With HSE06, we obtain for a neutral In interstitial in Ag6InAl in R-3 (32-atom cell, from the pure elements) (remark: doubtful: it includes the strain energy of another functional's geometry) a defect formation energy of 0.17 eV.